orthorhombic CdIn2SnSb4 (space group Pmn2_1, No. 31) by r2SCAN+rVV10 -> formation energy -0.12 eV per atom
triclinic BaMnNbO5 (space group P-1, No. 2) by r2SCAN+U (remark: the magnetic order is undecided) -> net magnetic moment 0.25 μB per atom